First-principles data

- tantalum phosphide (I41md, tetragonal): DFT-LDA V/N 15 Å³/atom